Calculated properties

Pd7PbP2 (I4/mmm, No. 139) by rSCAN (remark: doubtful) -> near-Fermi-level density of states (DOS, window half-width ≈ 0.2 eV) 0.405 states/eV per atom
Pd5Cu4 (I4/mmm, No. 139) by AM05 -> near-Fermi-level density of states (DOS, window half-width ≈ 0.2 eV) 0.808 states/eV per atom